[r2SCAN] Zn substituting for Ti at the (011) twin boundary in C54 TiSi2, 0.88 solute atoms per nm², with a the shortest axis and c the longest: shortest Zn-Si distance = 2.64 Å, shortest Zn-Ti distance = 2.92 Å, Bader charge of the Zn solute = 0.30 e, expansion normal to the boundary, relative to the clean one = 0.01 Å